Calculated properties

We ran r2SCAN+rVV10 on orthorhombic MoWTe2S2(001) in Pmn21, orthorhombic and found that its specific surface energy is 0.22 J/m^2.